Computed values

At the HSE06 level, a sodium–sulfur defect pair (Na_i–S_O) in α-quartz SiO2 (charge 0, spin 1/2, about C1 symmetry, nucleus: S with 2 Si at 2.06 to 2.24 Å and 1 Na at 2.69 Å, part of the defect, 2.24 Å from the atom with the most spin) (remark: the isotropic part lacks core polarization) shows a principal ³³S hyperfine value (smallest in size) of 10.0 MHz, a principal ³³S hyperfine value (middle in size) of 10.1 MHz and a principal ³³S hyperfine value (largest in size) of 18.7 MHz.

According to DD-PBE0 on HSE06 geometries, Ti on Mg's site next to a vacancy of Mg in MgO (Fm-3m) (charge +1, spin 1/2, about Cs symmetry, nucleus: Ti with 6 O at 1.87 to 2.11 Å, part of the defect, 4.57 Å from the atom with the most spin) (remark: not checked against measurements; HSE06, which gave the structure, may spread the hole too far) has a quadrupole coupling eQVzz/h of ⁴⁷Ti of -15.4 MHz.

According to ωB97M-V//r2SCAN+rVV10, the ligand transfer F* + SiCl4 → Cl* + SiFCl3, which hands Cl to a top Ga atom (originally bonded to 5 F) on a-GaF3 (1.39 nm^2 surface supercell) (remark: r2SCAN+rVV10 missed its lab check on barriers; one site of one small amorphous model) has an activation barrier (from the adsorbed state) of 0.42 eV, a transition-state energy (relative to the separated reactants) of -0.10 eV, a reverse barrier (from the adsorbed products) of 1.26 eV and an overall barrier (largest rise from any state to a later one, desorption included) of 0.43 eV.

According to HSE06 on r2SCAN geometries, an O atom (bonded to 3 Ga; to 2 Ga without the defect; 2.82 Å from the defect) at an O vacancy holding one H (charge +1; as H on metal; the missing O was bonded to 3 Ga; nearest metals Ga at 1.6 Å, Ga at 1.9 Å, Ga at 3.0 Å, Ga at 3.2 Å and Ga at 3.6 Å) in amorphous gallium zinc oxide with an atomic Ga:Zn ratio of 5:1 (remark: such values missed their lab check; a learned potential made the glass; includes a lasting rearrangement of the glass) has a quadrupole coupling C_Q of ¹⁷O of 6.65 MHz.

At the r²SCAN level, an O atom (bonded to 3 Zn; 2.85 Å from the defect) at an O vacancy holding one H (charge +1; as H on metal; the missing O was bonded to 3 Zn; nearest metals Zn at 1.7 Å, Zn at 1.8 Å, Zn at 2.7 Å, Zn at 2.9 Å and Zn at 3.2 Å) in amorphous indium zinc oxide with an atomic In:Zn ratio of 1:2 (remark: not checked against measurements; a learned potential made the glass; without the cell's charged background, about 0.2 eV higher per unit of positive charge; with the core hole its sign may differ) shows an initial-state O 1s binding-energy shift (relative to its element's mean in the defect-free film) of -0.29 eV and an initial-state O 1s binding-energy shift (relative to the same atom without the defect) of 0.10 eV.

According to ωB97M-V//ωB97X-D3(BJ), the gas-phase reaction BCl(OH)2 + H2O → B(OH)3 + HCl (remark: this method missed its lab check on activation energies) has an activation enthalpy at 298 K (from separated reactants, singlet path) of 45.1 kJ/mol.

According to r2SCAN + one-dimensional multiphonon theory with HSE06 coupling, Sb on Ga's site in zinc-blende GaP (F-43m) (net spin 0 μB at charge +2 and 1 μB at charge +1) (remark: from an extrapolated curve; other routes probably dominate; such values missed their lab check badly, and real capture can be far faster) has a direct multiphonon capture cross-section at 300 K (electron capture at charge +2) of 8.1e-23 cm².

According to a mean-field microkinetic model on optB88-vdW//rev-vdW-DF2 (worse than guessing on published processes), thermal ALD of CoSi2 on Co/Si-terminated CoSi2(110) from Co(iPr-amd)2, then SiH2I2 (doses: 10 Pa for 2 s then 100 Pa for 10 s, with 5 s purges, iPr-amd: N,N'-diisopropylacetamidinate) (remark: this model missed its lab check; the precursor already loosens a ligand as it lands; the model has no sink for the precursor's carbon, so any that stays limits growth; no growth of CoSi2, with solid C favoured; that may be false, as this functional puts deposition too far uphill) has a net Co growth per cycle (400 °C) of 0.00 atoms/nm² and a net Si growth per cycle (400 °C) of 0.00 atoms/nm².

According to PBEsol ΔSCF on r2SCAN geometries, Li on Zn's site next to a vacancy of Zn in zinc-blende ZnSe (F-43m) (charge -1, atom: Se with 1 Se at 2.43 Å and 2 Zn at 2.49 Å, 1.9 Å from the defect) (remark: such values missed their lab check, which had only other elements; less sure, as charge may have moved towards the hole) has a core-level Se 3d binding-energy shift (relative to the perfect crystal) of 0.10 eV.

At the RPBE//rev-vdW-DF2 level, the surface reaction CHC_ads → C2_ads + H_ads on Ru(0001) with 11.8 × 10¹⁴ cm⁻² of preadsorbed F (cell cross-section 1.02 nm^2) (remark: not checked against measurements; the layer rearranges into a higher form than its reference, and a lower one may exist) shows a reaction energy (each species adsorbed separately) of 1.39 eV.

According to ωB97M-V//r2SCAN+rVV10, O3 on the fluorinated rutile GeO2(110) surface carrying 5.6 terminal and 5.6 bridging F atoms per nm² (molecularly adsorbed at 0.93 per nm²) (remark: not checked against measurements; depends on the slab's thickness) has an adsorption energy (negative if bound) of -0.25 eV.

According to HSEsol, a phosphorus–aluminum defect pair (P_Si–Al_Si) in tetragonal ZrSiO4 (I4_1/amd, #141) (minimum-energy configuration at every charge state) (remark: the pair may not be bound; not checked against measurements) has a transition level above valence band (0/-2) of 5.97 eV, a pressure coefficient of the transition level's height above the valence band (0/-2) of 24 meV/GPa and a pressure coefficient of the transition level's depth below the conduction band (0/-2) of 1 meV/GPa.

According to RPBE//r2SCAN+rVV10, the reaction O-H* + O-Hf(NEtMe)3* → (O)2Hf(NEtMe)2* + HNEtMe (later ligand exchange; following O-H* + Hf(NEtMe)4 → O-Hf(NEtMe)3* + HNEtMe; the grafted Hf is bonded to one O and one OH of the surface) on amorphous Ta2O5 with 4.7 OH per nm² (1.27 nm² cell) (remark: r2SCAN+rVV10 missed its lab check on barriers; may be largely strain; one patch of a glass that a learned potential made) has an activation barrier (largest rise from a minimum to a saddle) of 0.08 eV, a reverse barrier (from the adsorbed products) of 1.19 eV and an overall barrier (largest rise from any state to a later one, desorption included) of 0.08 eV.

According to LC-ωPBE-D3(BJ)/SMD//B3LYP-D4, the reaction producing AlF2(OOH)(H2O) plus Al(OH)2(NH2)(H2O) from Al(OH)2(NHAlF2(H2O))(H2O) and H2O2 in aqueous medium (undissociated species, c = 1 mol/L, pure H2O as implicit solvent only) (remark: checked against only a few measurements) has a Gibbs energy of reaction at 25 °C of -4.9 kJ/mol.

According to r²SCAN, Al on Si's site at the perfect 60° dislocation in cubic Si (Fd-3m, #227) (Burgers vector 1/2⟨110⟩, line along ⟨110⟩, glide plane (111), core structure: glide set, with a 5/7 ring and its core atoms paired along the line, one defect per 15.4 Å of line) (remark: this method missed its lab check; the clean dislocation would itself be charged) has a binding energy to the dislocation (positive if they attract, charge -1) of 0.80 eV.

At the one-shot HSE06 on r2SCAN+rVV10 orbitals and geometries level, a vacuum-separated HfO2 (011) slab containing 8 cation planes and constructed from the nonpolar orthorhombic structure (space group Pbcn) (planes indexed using lattice constants 4.9, 5.7, 5.2 Å, after adsorption of 3 H2O on each face of the 38 Å² cell) (remark: not checked against measurements; sensitive to the arrangement of H; the k-mesh can miss a band edge) shows an electron affinity (from the bulk band edge, mean of both faces) of 0.85 eV.